When neutral antisite Mo on the Te sublattice (Mo_{Te}) in orthorhombic TaMoS3Te (Imm2, orthorhombic) (24-atom cell) is calculated with optB88-vdW (remark: doubtful: the cell, or its vacuum, may be too small for this result), the DOS near EF (about ±0.4 eV) is 0.313 states/eV per atom.
We ran r²SCAN on the (010) surface plane of monoclinic Sc2Te3 (P2_1/m, monoclinic) (4.1 Å film) and found that its VBM depth below vacuum is 5.9 eV.
When Li substituting for Rh (Li_{Rh}) in L12 TaRh3 (Pm-3m, cubic) (1 in 24) is calculated with PET-OMAD-S (machine-learned potential), the substitution energy is 1.1 eV.
When Sc2Co3Al (R-3m) is calculated with HISS, the DOS near EF (about ±0.4 eV) is 0.568 states/eV per atom.
We ran PET-OMat-S (machine-learned potential) on orthorhombic FeMn3Co2Pt4 (Amm2, orthorhombic) (remark: not the ground state) and found that its polycrystalline transverse sound velocity is 1.510 km s⁻¹ and its θD^el is 211.6 K.
We ran HSE on the (100) surface plane of tetragonal AuCu2SiS4 (I-42m, tetragonal) (5.4 Å film) and found that its DOS near EF (about ±0.2 eV) is 0.746 states/eV per atom.
When triclinic Fe8NiGa3 (P-1, triclinic) (middle pair) is calculated with r²SCAN (remark: doubtful: the cells may differ in a second way, such as a distortion that only some of them made, so their differences needn't come from the stated change), the binding energy Eb of the defect pair (negative for attraction) is -0.259 eV.
When the (10-10) surface plane of hexagonal MnSn (P6/mmm, hexagonal) (7.7 Å film) is calculated with HSE, the net magnetization is 2.0 μB/atom.